solute Si at the coherent Rh(111)/Ru(0001) heterointerface (occupying the Rh lattice site 1.1 Å from the boundary plane, 0.75 nm² of interface per impurity atom, 1:1 surface cell coincidence, in-plane misorientation 0°, Ru slab strained by -0.6% and -0.6%) was studied in DFT (r2SCAN) (remark: not checked against measurements; an idealized interface, with no sites tried inside the Ru), where its segregation energy from a substitutional site in bulk Rh (negative if bound) equals 0.37 eV.

Within hybrid DFT (HSE06), polar orthorhombic (Pca21) HfO2 with La on 12.5% of the cation sites and compensating vacancies on 3.12% of the O sites, with the dopants clustered on neighbouring sites (stress-free, Hf28La4O62 cell, single domain, axis 1 the long one and 3 along the polarization as counted from fluorite) (remark: not checked against measurements; the polar phase is strongly distorted) is found to have an elastic constant C11 of 311 GPa, an elastic constant C22 of 384 GPa, an elastic constant C33 of 384 GPa, an elastic constant C23 of 139 GPa, an elastic constant C13 of 108 GPa and an elastic constant C12 of 129 GPa.

SiGe cluster model Ge(SiH3)(OH)2-H undergoing Ge-H oxidation by aqueous HO2⁻ (3 additional explicit water molecules, 1 M etchant, single-step oxidation) was studied in PBE0-D3(BJ)/SMD//B3LYP-D4 (remark: this method missed its lab check), where its Gibbs energy of the reactant complex relative to the separated reactants (25 °C) equals 8.2 kJ/mol, its Gibbs energy of the transition state relative to the separated reactants (Ge-O forms, H-O forms, Ge-H breaks and O-O breaks, 25 °C) equals 86.4 kJ/mol and its Gibbs energy of the product complex relative to the separated reactants (25 °C) equals -370.2 kJ/mol.

The reaction [C5H6O2]H* + AlMe2(OiPr) → [C5H6O2]AlMe(OiPr)* + CH4 (AlMe2(OiPr) = isopropoxodimethylaluminium) at a full inhibitor layer of acetylacetone (enol) (bound by Hacac → C5H7O2* + ½ H2; 2.5 per nm²) on bare Ru(0001) (1.57 nm² cell, gas at 10 Pa) was studied in transition-state theory on rev-vdW-DF2//r2SCAN+rVV10 (remark: not checked against measurements; with estimated vibrations), where its log10 of the net rate per site in s⁻¹, ignoring competing reactions (150 °C) equals -4.0, its log10 of the net rate per site in s⁻¹, ignoring competing reactions (250 °C) equals -3.6 and its log10 of the net rate per site in s⁻¹, ignoring competing reactions (350 °C) equals -3.4.